Computed values

Q: What does SOGGA give for a Sn-on-Mg substitution (next to 1 Mg, 3 Ru and 12 Zn) in Mg₃RuZn₈ (space group P3m1) (1 in 9)?
A: The electronic density of states near the Fermi level (within about 0.4 eV) is 0.257 states/eV per atom.

Task: estimate the DFT (r2SCAN) result for Zr2HfPdSi4 (space group Pm).
Answer: electronic density of states near the Fermi level (within about 0.4 eV) 0.471 states/eV per atom

Task: estimate the DFT (r2SCAN) result for an Ir-on-Rh substitution (14-fold site) in Rh₃Ga₄ (space group R3̄m) (1 in 12).
Answer: electronic density of states near the Fermi level (within about 0.4 eV) 0.413 states/eV per atom

Q: What does DFT (r2SCAN) give for a Pb-on-Co substitution in fct CoPt (1 in 16)?
A: The electronic density of states near the Fermi level (within about 0.4 eV) is 0.785 states/eV per atom, the spin polarisation of the electronic states near the Fermi level is -63.56 % and the maximum local spin moment is 2.193 Bohr magnetons.

Q: What does vdW-DF-C09 give for Sr₂CuO₃ (space group Immm)?
A: The electronic density of states near the Fermi level (within about 0.4 eV) is 0.126 states/eV per atom.

Task: estimate the rMS-RPBEl result for a Zr-on-La substitution in CaLaCo₄Ge₄ (space group P4/mmm) (1 in 4).
Answer: electronic density of states near the Fermi level (within about 0.4 eV) 0.579 states/eV per atom

Task: estimate the DFT (PBEsol) result for Al substituting for Ga (next to 4 Au and 8 Rh) in MnRh4AuGa2 (space group P4/mmm) (1 in 8).
Answer: electronic density of states near the Fermi level (within about 0.4 eV) 0.707 states/eV per atom, spin polarisation of the electronic states near the Fermi level 35.17 %, total spin moment per cell 11.2 Bohr magnetons and maximum local spin moment 2.907 Bohr magnetons

Q: What does hybrid DFT (HSE06) give for Mg₆In₈Ga (space group R3̄)?
A: The electronic density of states near the Fermi level (within about 0.4 eV) is 0.358 states/eV per atom.

Task: estimate the BEEF-vdW result for Nb₃V₈Al (space group P3m1).
Answer: electronic density of states near the Fermi level (within about 0.4 eV) 1.166 states/eV per atom

Q: What does HISS give for Pd₃Au₃Ag₃In₄Sn₂ (space group R3)?
A: The electronic density of states near the Fermi level (within about 0.4 eV) is 0.257 states/eV per atom.

Task: estimate the hybrid DFT (HSE06) result for CuGa₄ (space group P3₁21).
Answer: electronic density of states near the Fermi level (within about 0.4 eV) 0.292 states/eV per atom

Task: estimate the DFT (PBEsol) result for Cd at a substitutional site in Au (1 in 27) (remark: doubtful).
Answer: electronic density of states near the Fermi level (within about 0.4 eV) 0.308 states/eV per atom